Crystal & Space group & Case & Method & Remark & Result \\
\hline
Zn$_{5}$HgSe$_{6}$ & #21 & - & r2SCAN meta-GGA & - & hole mass (harmonic mean over directions) 0.289 m_e \\
magnesium aluminate spinel & #227 & -3% equibiaxial strain in (110), other strain components zero & HSE06 hybrid DFT & - & calculated band gap 7.71 eV \\
AlTi$_{2}$ & #189 & - & HSEsol & - & calculated band gap 0.00 eV \\
Zr$_{4}$P$_{2}$Se$_{3}$S & #6 & uniaxial [100] strain of -2.25% & DFT-LDA & doubtful & density of states within about 0.2 eV of the Fermi level 0.363 states/eV per atom \\